Simulation summary

When an intermediate in the gas-phase ligand-exchange reaction CuI + TiCl4 → CuCl + TiCl3I (spin singlet, original and newly formed bonds coexisting) is calculated with ωB97X-D3(BJ), the interatomic distance R(Cu-I) for the bond cleaved during the reaction is 2.41 Å, the Cu-I Mayer bond order (bond broken by the reaction) is 0.70, the interatomic distance R(Ti-Cl) for the bond cleaved during the reaction is 2.58 Å, the Ti-Cl Mayer bond order (bond broken by the reaction) is 0.54, the d(Cu–Cl) for the bond formed by the reaction is 2.14 Å and the MBO(Cu–Cl) for the bond formed during the reaction is 0.67.